{"compound": "ZnNi₆Mn(201) slab", "space_group": "P4/mmm", "method": "r2SCAN meta-GGA", "work function Φ [eV]": 4.75}
{"compound": "ZrSnSe4", "space_group": "P2/m", "method": "r2SCAN meta-GGA", "enthalpy of formation [eV atom⁻¹]": -0.94}
{"compound": "silver tungsten sulfide (Ag₂WS₄)", "space_group": "I4̄2m", "method": "r2SCAN+rVV10", "formation energy of a surface S vacancy [eV]": 2.37}
{"compound": "D019 Ir₃W", "method": "r2SCAN+rVV10", "shear elastic modulus [GPa]": 218, "Young's modulus [GPa]": 551}
{"compound": "scandium carbodiimide (Sc₂(CN₂)₃)", "space_group": "R3̄c", "system": "(112̄0) face", "method": "r2SCAN meta-GGA", "surface formation energy [J m⁻²]": 0.67}
{"compound": "tristrontium aluminate (Sr₃Al₂O₆)", "space_group": "R3̄", "method": "r2SCAN meta-GGA", "volume [Å³ per atom]": 15.3}
{"compound": "OsGa₇Cu₈O₁₆", "space_group": "P1", "method": "r2SCAN meta-GGA", "compression modulus [GPa]": 108}
{"compound": "NbSi(210) slab", "space_group": "Pnma", "method": "r2SCAN meta-GGA", "work function Φ [eV]": 4.44}